Computed values

Within DFT (PBEsol), rhombohedral Sr2AsI(11-20) in R-3m, #166 (4.6 Å film) is found to have an ionization potential of 3.61 eV.
orthorhombic ordered Cd0.5Zn0.5O(010) in Pna2_1, #33 (3.4 Å film) was studied in DFT (PBEsol) (remark: doubtful: this method may have relaxed the cell to another structure than the given one), where its ionization potential equals 6.12 eV.
Within WC, orthorhombic SnSrS2(100) in Pmn2_1, #31 (10.4 Å film) is found to have an ionization potential of 3.84 eV.
A two-dimensional (2D) nanosheet of CoSb2O3Br2 was studied in N12-SX, where its ionization potential equals 6.75 eV.
Within rVV10, a sheet of ReSTe in P-1 (2 layers) is found to have an ionization potential of 5.13 eV.
P at the Se position in a sheet of PtHfS3Se (25% P) was studied in HSEsol (remark: doubtful), where its ionization potential equals 6.73 eV.
Within DFT (PBEsol), the (100) surface of Fr2TaOCl5 in I4mm (14.2 Å film) is found to have an ionization potential of 6.71 eV.
Within BLYP, monoclinic Sn2CaRb2Se4(010) in C2/m, #12 (6.2 Å film) (remark: doubtful: the cell's symmetry or starting geometry may have kept it from a lower structure) is found to have an ionization potential of 4.01 eV.
Within r2SCAN meta-GGA, trigonal Pb6STe5(10-10) in P-3m1, #164 (7.8 Å film) is found to have an ionization potential of 4.88 eV.
Within DFT-LDA, trigonal ordered Hg0.25Zn0.75S(11-20) in P3m1, #156 (9.6 Å film) is found to have an ionization potential of 5.93 eV.
Within r2SCAN meta-GGA, monoclinic HgK2Te2(010) in C2/m, #12 (10.6 Å film) is found to have an ionization potential of 4.84 eV.
A sheet of NbReS4 in P-1 (2 layers) was studied in MVS, where its ionization potential equals 6.14 eV.